Relaxed structures from a DFT study of the reaction O-H* + Ta(NMe2)5 → O-Ta(NMe2)4* + HNMe2 (first ligand exchange) on hydroxylated monoclinic ZrO2(-111), with 4.5 bridging OH per nm²

They can include metastable forms, forms that only their symmetry keeps from distorting, and reference structures, such as a clean host or a free molecule. Many lattices were held, and may come from another functional. Learned potentials proposed many of the starting structures, and made any amorphous part.

A slab (10 C, 42 H, 5 N, 78 O, 1 Ta and 36 Zr atoms), relaxed in r2SCAN+rVV10 with the first 45 atoms held:
172
Lattice="11.9703 0 0 -4.9808 11.1149 0 0 0 30" pbc="T T F"
H 0.136 2.003 6.001
H 6.455 5.707 6.001
H 0.808 9.414 6
H 7.439 2.711 6.131
H 1.79 6.416 6.131
H -3.862 10.115 6.135
O -0.314 2.757 6.399
O 6.005 6.461 6.4
O 0.357 10.167 6.4
O 7.946 3.331 6.665
O 2.297 7.037 6.664
O -3.355 10.739 6.665
O 10.665 0.424 7.316
O 5.014 4.129 7.315
O -0.636 7.834 7.316
O 4.149 0.677 7.63
O 8.146 0.699 7.563
Zr 9.684 2.355 7.648
O -1.501 4.382 7.631
O 2.496 4.404 7.561
Zr 4.033 6.059 7.648
O -3.155 8.109 7.562
O 4.819 8.087 7.63
Zr -1.617 9.764 7.648
Zr 3.741 2.632 8.046
Zr -1.91 6.337 8.046
Zr 4.411 10.042 8.046
Zr 6.226 0.108 8.101
Zr 0.575 3.813 8.1
Zr 6.894 7.518 8.101
O 1.751 2.014 8.175
O 8.07 5.719 8.178
O 2.42 9.424 8.178
Zr 0.501 0.4 8.405
Zr 6.821 4.106 8.405
Zr 1.17 7.811 8.405
O 5.89 2.14 8.743
O 0.24 5.845 8.743
O 6.559 9.55 8.743
O -0.659 2.231 9.026
O 5.661 5.936 9.027
O 0.01 9.641 9.027
O 8.57 3.07 9.241
O 2.919 6.775 9.241
O -2.731 10.48 9.241
O 3.793 3.002 9.998
O -1.843 6.732 9.99
O 4.463 10.428 9.982
O 6.679 0.198 10.309
O 1.037 3.895 10.33
O 7.35 7.598 10.309
O 0.247 0.322 10.545
O 0.914 7.72 10.543
O 6.562 4.02 10.551
Zr 6.228 9.443 10.845
Zr 5.554 2.029 10.85
Zr -0.093 5.739 10.861
O 4.243 0.46 11.035
O -1.405 4.177 11.015
O 4.919 7.872 11.034
Zr 0.403 9.739 11.133
Zr -0.284 2.34 11.172
Zr 6.043 6.044 11.174
Zr 8.615 3.564 11.261
Zr 2.975 7.248 11.262
Zr -2.687 10.954 11.283
O 9.736 1.742 11.407
O 4.085 5.42 11.411
O -1.541 9.143 11.447
Zr 8.43 0.167 11.582
Zr 2.773 3.855 11.604
Zr -2.871 7.573 11.58
O 1.781 1.856 11.914
O 8.107 5.598 11.883
O 2.463 9.278 11.867
O 7.299 1.993 12.114
O 1.651 5.694 12.122
O -4.004 9.396 12.074
O 5.211 10.349 12.422
O 4.542 2.878 12.467
O -1.103 6.61 12.465
O 0.501 10.288 13.148
O -0.222 2.839 13.194
O 6.07 6.46 13.199
O 8.975 3.667 13.386
O 3.349 7.356 13.405
O -2.359 11.029 13.48
O 8.098 0.044 13.692
O 2.446 3.744 13.716
O -3.17 7.491 13.698
Zr 7.829 5.49 14.029
Zr 2.241 9.172 14.014
Zr 1.513 1.771 14.051
O 0.909 7.626 14.214
Zr 7.792 2.101 14.322
O 6.585 3.873 14.304
Zr 2.09 5.792 14.336
O 0.266 0.167 14.357
Zr 4.591 3.259 14.413
Zr -1.068 7.038 14.417
Zr -3.619 9.439 14.373
Zr 5.24 10.669 14.385
O 6.373 8.843 14.572
Zr -0.549 10.968 14.679
O 9.833 1.547 14.756
Zr -1.348 3.576 14.776
Zr 4.972 7.243 14.806
O 5.859 1.492 14.866
O 4.17 5.203 14.857
O 0.172 5.256 14.872
O -1.493 9.079 14.95
O 3.318 1.695 15.137
O -2.316 5.476 15.062
O 3.964 9.18 15.156
O 6.78 6.347 15.697
O 1.113 9.963 15.734
O 0.379 2.616 15.753
O 8.694 3.167 16.039
O 2.904 6.852 16.024
H 1.63 10.574 16.271
H 0.883 3.163 16.365
H 8.247 3.922 16.443
H 2.439 7.602 16.416
H 7.125 6.844 16.475
O -3.734 9.508 16.472
H 11.715 0.265 16.739
H -2.711 7.034 16.85
H -3.168 10.258 16.785
H 5.039 10.815 17.008
H -0.969 7.4 17.08
H 3.975 0.481 17.269
H 5.254 8.484 17.407
C 10.932 0.132 17.485
H 5.11 6.694 17.481
C -1.911 7.084 17.588
H -0.962 9.859 17.727
H 10.62 1.136 17.816
H 2.226 1.829 17.817
H -1.724 6.057 17.947
C 5.47 7.594 18.008
H 6.886 5.386 18.069
C -1.242 10.857 18.068
N 6.892 7.498 18.312
N -2.646 10.917 18.426
N -2.252 7.992 18.647
N 6.382 10.413 18.581
C 1.977 1.188 18.679
Ta -3.912 9.213 18.675
C 7.164 6.154 18.809
H 4.403 0.02 18.906
H 0.909 1.282 18.881
H 4.849 7.66 18.915
H 8.22 6.037 19.054
H -0.227 8.238 19.221
H 4.375 10.108 19.181
H 2.529 1.595 19.544
C 5.345 10.422 19.6
H 6.576 5.939 19.716
C -1.21 7.992 19.656
H 10.177 0.32 20.008
H -1.107 6.999 20.125
H -1.426 8.725 20.435
H 5.594 9.747 20.419
N -3.943 9.237 20.668
H 0.983 0.218 20.839
H 8.086 7.153 20.941
C 7.985 8.068 21.522
C -3.89 10.447 21.464
H -2.936 10.523 22.01
H 7.041 8.018 22.087
H 7.274 10.457 22.213
H -3.168 8.094 22.26

A slab (10 C, 42 H, 5 N, 78 O, 1 Ta and 36 Zr atoms), relaxed in r2SCAN+rVV10 with the first 45 atoms held:
172
Lattice="11.9703 0 0 -4.9808 11.1149 0 0 0 30" pbc="T T F"
H 0.136 2.003 6.001
H 6.455 5.707 6.001
H 0.808 9.414 6
H 7.439 2.711 6.131
H 1.79 6.416 6.131
H -3.862 10.115 6.135
O -0.314 2.757 6.399
O 6.005 6.461 6.4
O 0.357 10.167 6.4
O 7.946 3.331 6.665
O 2.297 7.037 6.664
O -3.355 10.739 6.665
O 10.665 0.424 7.316
O 5.014 4.129 7.315
O -0.636 7.834 7.316
O 4.149 0.677 7.63
O 8.146 0.699 7.563
Zr 9.684 2.355 7.648
O -1.501 4.382 7.631
O 2.496 4.404 7.561
Zr 4.033 6.059 7.648
O -3.155 8.109 7.562
O 4.819 8.087 7.63
Zr -1.617 9.764 7.648
Zr 3.741 2.632 8.046
Zr -1.91 6.337 8.046
Zr 4.411 10.042 8.046
Zr 6.226 0.108 8.101
Zr 0.575 3.813 8.1
Zr 6.894 7.518 8.101
O 1.751 2.014 8.175
O 8.07 5.719 8.178
O 2.42 9.424 8.178
Zr 0.501 0.4 8.405
Zr 6.821 4.106 8.405
Zr 1.17 7.811 8.405
O 5.89 2.14 8.743
O 0.24 5.845 8.743
O 6.559 9.55 8.743
O -0.659 2.231 9.026
O 5.661 5.936 9.027
O 0.01 9.641 9.027
O 8.57 3.07 9.241
O 2.919 6.775 9.241
O -2.731 10.48 9.241
O 3.794 3.003 9.996
O -1.847 6.736 9.992
O 4.463 10.429 9.98
O 6.68 0.198 10.306
O 1.036 3.896 10.329
O 7.351 7.593 10.308
O 0.246 0.323 10.543
O 0.914 7.719 10.542
O 6.564 4.021 10.551
Zr 5.554 2.027 10.849
Zr 6.234 9.442 10.846
Zr -0.097 5.742 10.861
O 4.243 0.459 11.035
O -1.407 4.178 11.011
O 4.92 7.871 11.034
Zr 0.403 9.738 11.128
Zr -0.284 2.339 11.17
Zr 6.045 6.044 11.173
Zr 8.615 3.566 11.261
Zr 2.977 7.247 11.259
Zr -2.69 10.946 11.286
O 9.736 1.744 11.408
O 4.086 5.418 11.411
O -1.536 9.142 11.449
Zr 8.431 0.167 11.578
Zr 2.772 3.855 11.6
Zr -2.875 7.582 11.593
O 1.783 1.852 11.91
O 8.109 5.602 11.888
O 2.464 9.276 11.863
O 7.299 1.993 12.112
O 1.651 5.693 12.122
O -4.001 9.395 12.062
O 5.209 10.346 12.418
O 4.539 2.871 12.465
O -1.104 6.609 12.47
O 0.509 10.293 13.141
O -0.217 2.844 13.19
O 6.074 6.462 13.2
O 8.979 3.672 13.386
O 3.353 7.354 13.401
O -2.354 11.031 13.492
O 8.101 0.043 13.691
O 2.445 3.74 13.713
O -3.167 7.498 13.719
Zr 1.517 1.769 14.041
Zr 7.834 5.494 14.031
Zr 2.243 9.169 14.008
O 0.918 7.62 14.218
Zr 7.793 2.101 14.316
O 6.587 3.874 14.291
Zr 2.097 5.789 14.333
O 0.263 0.176 14.35
Zr 4.594 3.257 14.407
Zr -1.064 7.036 14.42
Zr 5.238 10.666 14.378
Zr -3.612 9.453 14.459
O 6.36 8.842 14.573
O 9.838 1.552 14.745
Zr -0.546 10.964 14.665
Zr -1.348 3.569 14.771
Zr 4.973 7.246 14.794
O 5.863 1.493 14.871
O 0.183 5.244 14.882
O 4.169 5.196 14.85
O -1.456 9.071 14.949
O -2.313 5.472 15.074
O 3.318 1.697 15.152
O 3.959 9.177 15.155
O 6.761 6.324 15.716
O 1.124 9.965 15.733
O 0.395 2.616 15.768
O 8.686 3.157 16.038
O 2.928 6.847 16.028
H 1.653 10.593 16.239
H 0.901 3.274 16.257
H 8.236 3.912 16.438
H 2.469 7.604 16.414
H 11.577 0.229 16.546
H 7.138 6.827 16.47
O -3.715 9.547 16.462
H -2.532 7.081 16.831
H -0.798 7.52 17.034
H 4.902 10.847 16.97
H 1.983 0.311 17.063
C 10.849 0.135 17.354
H 4.314 0.892 17.368
H -1.012 10.225 17.363
H 5.238 8.354 17.501
C -1.734 7.228 17.562
H 10.609 1.157 17.688
H 5.2 6.569 17.671
C 3.807 0.06 17.883
N 2.366 0.301 18.007
H 2.594 2.409 17.983
H -1.528 6.244 18.018
C 5.54 7.51 18.13
H 7.071 5.386 18.294
N 6.988 7.499 18.329
Ta -3.899 9.237 18.367
N 6.374 10.416 18.417
N -2.106 8.22 18.54
C 2.11 1.624 18.582
H 1.034 1.805 18.606
C 7.368 6.23 18.937
H -0.732 11.078 18.878
H -0.089 8.576 19.042
H 8.444 6.182 19.099
H 4.994 7.604 19.081
H 4.431 10.109 19.174
C -1.052 8.338 19.524
C 5.424 10.448 19.513
H 2.504 1.672 19.598
H 10.267 0.353 19.907
H 6.868 6.085 19.907
H -0.901 7.395 20.077
H -1.281 9.127 20.241
H 5.745 9.797 20.327
H 0.722 0.531 20.421
N -3.761 9.611 20.377
H -3.377 7.586 20.838
C -3.892 10.863 21.082
C -3.568 8.537 21.335
H 2.048 0.079 21.518
H -4.601 10.773 21.92
H 7.51 8.417 21.971
H -2.721 8.736 22.012

A slab (10 C, 42 H, 5 N, 78 O, 1 Ta and 36 Zr atoms), relaxed in r2SCAN+rVV10 with the first 45 atoms held:
172
Lattice="11.9703 0 0 -4.9808 11.1149 0 0 0 30" pbc="T T F"
H 0.136 2.003 6.001
H 6.455 5.707 6.001
H 0.808 9.414 6
H 7.439 2.711 6.131
H 1.79 6.416 6.131
H -3.862 10.115 6.135
O -0.314 2.757 6.399
O 6.005 6.461 6.4
O 0.357 10.167 6.4
O 7.946 3.331 6.665
O 2.297 7.037 6.664
O -3.355 10.739 6.665
O 10.665 0.424 7.316
O 5.014 4.129 7.315
O -0.636 7.834 7.316
O 4.149 0.677 7.63
O 8.146 0.699 7.563
Zr 9.684 2.355 7.648
O -1.501 4.382 7.631
O 2.496 4.404 7.561
Zr 4.033 6.059 7.648
O -3.155 8.109 7.562
O 4.819 8.087 7.63
Zr -1.617 9.764 7.648
Zr 3.741 2.632 8.046
Zr -1.91 6.337 8.046
Zr 4.411 10.042 8.046
Zr 6.226 0.108 8.101
Zr 0.575 3.813 8.1
Zr 6.894 7.518 8.101
O 1.751 2.014 8.175
O 8.07 5.719 8.178
O 2.42 9.424 8.178
Zr 0.501 0.4 8.405
Zr 6.821 4.106 8.405
Zr 1.17 7.811 8.405
O 5.89 2.14 8.743
O 0.24 5.845 8.743
O 6.559 9.55 8.743
O -0.659 2.231 9.026
O 5.661 5.936 9.027
O 0.01 9.641 9.027
O 8.57 3.07 9.241
O 2.919 6.775 9.241
O -2.731 10.48 9.241
O 3.79 2.998 9.989
O -1.843 6.715 9.988
O 4.467 10.418 9.991
O 6.679 0.198 10.32
O 1.03 3.894 10.322
O 7.355 7.609 10.316
O 0.249 0.314 10.545
O 6.556 4.013 10.544
O 0.907 7.723 10.548
Zr 5.561 2.033 10.846
Zr 6.216 9.445 10.838
Zr -0.087 5.734 10.857
O 4.245 0.462 11.04
O -1.403 4.169 11.027
O 4.919 7.876 11.027
Zr -0.288 2.336 11.177
Zr 6.034 6.039 11.171
Zr 0.402 9.742 11.18
Zr 8.615 3.55 11.263
Zr 2.964 7.267 11.267
Zr -2.669 10.975 11.269
O 9.736 1.728 11.407
O 4.084 5.43 11.411
O -1.565 9.14 11.448
Zr 8.422 0.156 11.596
Zr 2.769 3.862 11.588
Zr -2.866 7.545 11.563
O 1.766 1.861 11.908
O 8.095 5.571 11.872
O 2.466 9.285 11.869
O 7.302 1.994 12.115
O 1.649 5.7 12.107
O -4.002 9.405 12.11
O 4.529 2.893 12.434
O 5.246 10.341 12.447
O -1.115 6.591 12.46
O -0.251 2.796 13.215
O 6.088 6.496 13.191
O 0.473 10.214 13.188
O 8.981 3.663 13.403
O 3.326 7.37 13.398
O -2.356 11.072 13.483
O 8.099 0.039 13.689
O 2.413 3.759 13.681
O -3.211 7.436 13.654
Zr 7.827 5.471 14.027
Zr 1.489 1.784 14.063
Zr 2.189 9.185 14.058
O 0.9 7.573 14.21
Zr -3.591 9.435 14.206
Zr 7.772 2.084 14.336
O 6.581 3.873 14.288
Zr 2.084 5.789 14.316
Zr 4.575 3.272 14.374
Zr -1.086 7.015 14.414
Zr 5.252 10.662 14.403
O 0.298 0.137 14.488
O 6.457 8.848 14.726
O 5.816 1.498 14.768
O 9.827 1.521 14.793
Zr -1.366 3.565 14.808
O 4.171 5.218 14.763
Zr 4.958 7.242 14.779
Zr -0.586 11.01 14.804
O 0.151 5.217 14.853
O -1.643 9.007 14.924
O 3.275 1.803 15.13
O -2.347 5.497 15.126
O 3.999 9.169 15.139
O 1.076 9.925 15.691
O 0.36 2.616 15.783
O 6.696 6.267 15.763
O 8.662 3.154 16.036
O 3.005 6.829 16.012
H 7.214 6.844 16.338
H 0.868 3.197 16.36
H 8.205 3.897 16.451
H 2.602 7.562 16.493
H -3.639 8.592 16.516
H 0.806 9.604 16.599
H 0.573 7.305 16.745
H -3.444 10.369 16.81
H 3.46 0.829 16.929
O -1.105 11.071 16.872
H 6.208 0.668 17.225
H -1.122 7.68 17.197
C -3.639 9.403 17.292
C -0.096 7.598 17.572
H 7.291 9.424 17.666
H 2.408 8.864 17.784
H 6.199 2.193 18.136
C 6.354 1.1 18.213
H 2.313 2.553 18.207
H -3.09 7.038 18.224
N 0.298 8.861 18.175
H -0.066 6.761 18.292
N -2.682 9.121 18.309
H 7.411 0.963 18.495
C 1.686 8.786 18.619
H 0.548 0.926 18.656
H 3.925 2.311 18.926
Ta -1.071 10.32 18.923
C -3.041 7.874 18.951
C 2.859 2.146 19.084
H 1.899 7.837 19.136
N 5.472 0.502 19.193
N 2.574 0.738 19.271
H 1.91 9.608 19.301
H 7.935 7.932 19.428
C 1.151 0.58 19.513
H -2.314 7.597 19.715
H -4.076 10.651 19.711
H 2.536 2.749 19.948
H 0.833 1.178 20.383
H 0.123 7.917 20.446
C 5.793 1.04 20.503
H 5.702 2.139 20.519
H 6.835 0.809 20.782
N -1.095 9.6 20.799
H 5.135 0.635 21.271
C -0.374 8.43 21.267
H -2.346 11.083 21.612
H -1.057 7.718 21.758
C -1.862 10.153 21.903
H 0.387 8.707 22.015
H -2.632 9.442 22.244
H -1.21 10.354 22.769

A slab (10 C, 42 H, 5 N, 78 O, 1 Ta and 36 Zr atoms), relaxed in r2SCAN+rVV10 with the first 45 atoms held:
172
Lattice="11.9703 0 0 -4.9808 11.1149 0 0 0 30" pbc="T T F"
H 0.136 2.003 6.001
H 6.455 5.707 6.001
H 0.808 9.414 6
H 7.439 2.711 6.131
H 1.79 6.416 6.131
H -3.862 10.115 6.135
O -0.314 2.757 6.399
O 6.005 6.461 6.4
O 0.357 10.167 6.4
O 7.946 3.331 6.665
O 2.297 7.037 6.664
O -3.355 10.739 6.665
O 10.665 0.424 7.316
O 5.014 4.129 7.315
O -0.636 7.834 7.316
O 4.149 0.677 7.63
O 8.146 0.699 7.563
Zr 9.684 2.355 7.648
O -1.501 4.382 7.631
O 2.496 4.404 7.561
Zr 4.033 6.059 7.648
O -3.155 8.109 7.562
O 4.819 8.087 7.63
Zr -1.617 9.764 7.648
Zr 3.741 2.632 8.046
Zr -1.91 6.337 8.046
Zr 4.411 10.042 8.046
Zr 6.226 0.108 8.101
Zr 0.575 3.813 8.1
Zr 6.894 7.518 8.101
O 1.751 2.014 8.175
O 8.07 5.719 8.178
O 2.42 9.424 8.178
Zr 0.501 0.4 8.405
Zr 6.821 4.106 8.405
Zr 1.17 7.811 8.405
O 5.89 2.14 8.743
O 0.24 5.845 8.743
O 6.559 9.55 8.743
O -0.659 2.231 9.026
O 5.661 5.936 9.027
O 0.01 9.641 9.027
O 8.57 3.07 9.241
O 2.919 6.775 9.241
O -2.731 10.48 9.241
O 3.793 3.004 9.995
O -1.844 6.73 9.991
O 4.464 10.424 9.983
O 6.68 0.196 10.308
O 1.036 3.896 10.329
O 7.353 7.599 10.312
O 0.247 0.32 10.544
O 6.562 4.021 10.55
O 0.914 7.722 10.543
Zr 5.555 2.03 10.848
Zr 6.231 9.444 10.847
Zr -0.094 5.741 10.864
O 4.244 0.46 11.031
O -1.405 4.177 11.017
O 4.921 7.874 11.035
Zr 0.402 9.741 11.138
Zr -0.284 2.339 11.171
Zr 6.043 6.045 11.175
Zr 8.615 3.562 11.261
Zr 2.975 7.252 11.26
Zr -2.684 10.956 11.28
O 9.736 1.74 11.402
O 4.086 5.422 11.411
O -1.543 9.143 11.446
Zr 8.43 0.166 11.58
Zr 2.772 3.856 11.601
Zr -2.867 7.569 11.582
O 1.78 1.855 11.91
O 8.105 5.596 11.887
O 2.46 9.28 11.868
O 7.297 1.989 12.11
O 1.651 5.698 12.121
O -4 9.395 12.087
O 5.217 10.349 12.423
O 4.539 2.878 12.459
O -1.098 6.613 12.47
O -0.224 2.828 13.192
O 6.075 6.469 13.203
O 0.491 10.282 13.158
O 8.973 3.657 13.382
O 3.342 7.36 13.402
O -2.344 11.039 13.476
O 8.1 0.043 13.689
O 2.437 3.746 13.708
O -3.164 7.485 13.699
Zr 1.512 1.771 14.05
Zr 7.827 5.483 14.03
Zr 2.236 9.175 14.017
O 0.906 7.625 14.23
Zr 7.792 2.096 14.32
O 6.584 3.87 14.288
Zr 2.088 5.792 14.332
O 0.285 0.152 14.382
Zr 4.589 3.262 14.402
Zr -1.071 7.033 14.432
Zr -3.569 9.441 14.362
Zr 5.242 10.668 14.385
O 6.366 8.845 14.597
Zr -0.547 10.984 14.698
O 9.839 1.544 14.753
Zr -1.349 3.568 14.773
O 4.166 5.204 14.828
Zr 4.961 7.24 14.798
O 5.858 1.494 14.862
O 0.17 5.249 14.863
O -2.319 5.46 15.046
O -1.512 9.094 14.962
O 3.32 1.712 15.125
O 3.96 9.18 15.156
O 0.384 2.625 15.749
O 6.754 6.322 15.725
O 1.118 9.967 15.733
O 8.685 3.155 16.032
O 2.939 6.845 16.024
H 0.884 3.189 16.35
H 1.631 10.547 16.308
H 2.487 7.594 16.434
H 7.202 8.954 16.389
H 8.236 3.898 16.455
H 7.153 6.742 16.513
O -3.826 9.18 16.457
H -0.066 0.22 16.705
H -2.584 7.068 16.728
H -0.799 7.299 16.923
H 5.219 10.772 16.948
H 3.888 0.522 17.114
C 11.116 0.076 17.441
C -1.765 7.07 17.446
H -0.874 9.902 17.568
H 5.308 8.325 17.738
H 10.803 1.075 17.783
H -1.646 6.036 17.818
H 5.302 6.536 17.78
H 2.067 1.746 17.895
C -1.161 10.887 17.936
H 7.307 5.353 18.278
C 5.627 7.446 18.312
N 7.064 7.458 18.539
N -2.021 8.013 18.483
N 6.556 10.349 18.527
N -2.497 10.87 18.48
H 4.574 0.107 18.671
Ta -3.694 9.205 18.692
C 2.074 1.111 18.797
C 7.467 6.148 19.029
H 0.031 8.192 18.972
H 1.076 1.119 19.236
H 4.55 10.108 19.172
H 8.519 6.152 19.318
H 5.05 7.46 19.254
H 2.77 1.584 19.512
C -0.943 7.994 19.452
C 5.543 10.389 19.565
H 6.879 5.846 19.913
H -0.861 7.009 19.943
H 10.422 0.291 19.98
H -1.094 8.748 20.225
H 5.78 9.711 20.384
N -3.666 9.232 20.7
H -2.259 10.783 20.915
H 6.873 7.713 20.993
C -2.894 10.145 21.527
C 7.551 8.343 21.567
H 8.224 7.692 22.147
H -3.556 10.784 22.132
H -2.258 9.588 22.233
H 6.958 8.918 22.296

A slab (10 C, 42 H, 5 N, 78 O, 1 Ta and 36 Zr atoms), relaxed in r2SCAN+rVV10 with the first 45 atoms held:
172
Lattice="11.9703 0 0 -4.9808 11.1149 0 0 0 30" pbc="T T F"
H 0.136 2.003 6.001
H 6.455 5.707 6.001
H 0.808 9.414 6
H 7.439 2.711 6.131
H 1.79 6.416 6.131
H -3.862 10.115 6.135
O -0.314 2.757 6.399
O 6.005 6.461 6.4
O 0.357 10.167 6.4
O 7.946 3.331 6.665
O 2.297 7.037 6.664
O -3.355 10.739 6.665
O 10.665 0.424 7.316
O 5.014 4.129 7.315
O -0.636 7.834 7.316
O 4.149 0.677 7.63
O 8.146 0.699 7.563
Zr 9.684 2.355 7.648
O -1.501 4.382 7.631
O 2.496 4.404 7.561
Zr 4.033 6.059 7.648
O -3.155 8.109 7.562
O 4.819 8.087 7.63
Zr -1.617 9.764 7.648
Zr 3.741 2.632 8.046
Zr -1.91 6.337 8.046
Zr 4.411 10.042 8.046
Zr 6.226 0.108 8.101
Zr 0.575 3.813 8.1
Zr 6.894 7.518 8.101
O 1.751 2.014 8.175
O 8.07 5.719 8.178
O 2.42 9.424 8.178
Zr 0.501 0.4 8.405
Zr 6.821 4.106 8.405
Zr 1.17 7.811 8.405
O 5.89 2.14 8.743
O 0.24 5.845 8.743
O 6.559 9.55 8.743
O -0.659 2.231 9.026
O 5.661 5.936 9.027
O 0.01 9.641 9.027
O 8.57 3.07 9.241
O 2.919 6.775 9.241
O -2.731 10.48 9.241
O 3.79 3.011 9.983
O -1.857 6.703 9.998
O 4.474 10.433 9.993
O 6.681 0.186 10.312
O 1.028 3.904 10.309
O 7.356 7.6 10.332
O 0.242 0.311 10.542
O 6.567 4.025 10.545
O 0.914 7.723 10.549
Zr 5.558 2.032 10.849
Zr -0.093 5.733 10.848
Zr 6.223 9.449 10.868
O 4.249 0.464 11.045
O -1.407 4.166 11.044
O 4.918 7.881 11.026
Zr -0.271 2.332 11.138
Zr 6.042 6.042 11.172
Zr 0.393 9.747 11.169
Zr 8.613 3.54 11.284
Zr 2.97 7.263 11.258
Zr -2.68 10.956 11.255
O 9.758 1.73 11.44
O 4.085 5.447 11.397
O -1.57 9.129 11.401
Zr 8.432 0.162 11.587
Zr 2.779 3.872 11.583
Zr -2.876 7.562 11.601
O 1.787 1.869 11.866
O 8.104 5.555 11.913
O 2.459 9.296 11.884
O 7.301 1.983 12.082
O 1.647 5.698 12.12
O -4.002 9.401 12.123
O 4.547 2.956 12.416
O -1.092 6.603 12.462
O 5.219 10.318 12.476
O -0.186 2.857 13.161
O 6.096 6.517 13.196
O 0.422 10.14 13.195
O 3.309 7.364 13.39
O -2.32 11.058 13.397
O 8.942 3.617 13.485
O 8.128 0.066 13.702
O 2.442 3.739 13.69
O -3.213 7.446 13.706
Zr 1.554 1.761 14.015
Zr 2.181 9.181 14.016
Zr 7.831 5.465 14.051
O 0.231 0.205 14.238
Zr 2.15 5.793 14.329
Zr -3.574 9.487 14.337
Zr 7.695 2.017 14.39
Zr 4.57 3.241 14.383
O 6.604 3.839 14.41
Zr -1.058 6.959 14.406
O 0.951 7.578 14.391
Zr 5.24 10.736 14.444
O 5.679 1.403 14.49
Zr -1.228 3.56 14.702
O 4.19 5.237 14.726
Zr 4.976 7.267 14.78
O -1.484 8.902 14.839
Zr -0.712 10.951 14.767
O 0.207 5.188 14.851
O 6.482 8.946 14.863
O 9.786 1.674 14.963
O -2.331 5.415 15.119
O 3.992 9.155 15.06
O 3.287 1.763 15.153
O 0.454 2.547 15.727
O 6.699 6.317 15.743
O 1.114 10.118 15.722
O -2.71 10.548 16.022
O 3.098 6.826 16.057
H 0.963 3.125 16.306
H 1.817 0.181 16.43
H 6.772 0.918 16.448
H 7.187 6.795 16.422
O 7.433 1.634 16.463
H 2.679 7.58 16.489
H 6.181 3.89 16.641
H 1.069 9.635 16.555
H 3.708 10.738 16.801
H 5.496 11.002 16.915
H 4.516 3.273 16.994
H -1.557 4.293 17.058
H 10.459 2.52 17.443
C 5.423 3.78 17.415
C 4.551 10.795 17.487
H 8.629 5.577 17.612
H 5.078 4.792 17.679
C 10.205 3.51 17.822
H 4.668 1.059 17.935
H 4.705 9.785 17.912
H -0.286 10.391 17.903
N 8.825 3.568 18.239
H 1.764 9.239 18.385
C 4.993 0.17 18.484
N 9.31 0.674 18.486
C 8.46 4.949 18.502
N 5.933 3.063 18.551
H -1.059 3.754 18.639
N 6.418 0.206 18.743
Ta 7.645 1.911 18.658
H 7.413 5.018 18.8
H 11.375 0.854 18.921
C 1.868 10.012 19.18
H 9.075 5.385 19.309
H 4.397 0.116 19.411
C 10.411 0.672 19.428
H 3.989 2.835 19.37
H 2.912 10.026 19.493
C 4.997 3.187 19.653
H 5.524 10.811 19.938
H 4.886 4.239 19.963
H 1.26 9.641 20.023
H 10.282 1.441 20.189
H 5.323 2.608 20.517
N 7.823 2.074 20.654
H 9.206 3.663 20.65
H 6.494 0.524 21.162
C 8.625 3.065 21.351
C 7.197 1.207 21.636
H 7.991 3.74 21.947
H 9.322 2.581 22.054
H 7.95 0.616 22.182
H 6.653 1.799 22.389
